Crystal, Space group, Case, Functional, Result
hexagonal AgZnAsO₄, #173, -, r2SCAN, magnetic moment 0.0 μB per atom
Lu2Co3CuB4, P-4m2, -, r2SCAN, formation energy -0.4 eV per atom
orthorhombic Pb₂CdS₃, #62, -, r2SCAN, electronic permittivity by r2SCAN 8.97
Sc2HfN3, I4/mmm, -, r2SCAN, volume 11 Å³ per atom
tetragonal Ra₉Sn₄O₁₇, #82, -, r2SCAN, magnetic moment 0.0 μB per atom
orthorhombic MgTe₂O₅, #60, -, r²SCAN+rVV10, shear modulus 42 GPa; Young's modulus 104 GPa
trigonal Ra₂OsO₆, #164, -, r2SCAN, shear modulus 37 GPa; Young's modulus 96 GPa
tetragonal HfTiRh₂, #139, (3 1 2) surface, r2SCAN, work function 3.8 eV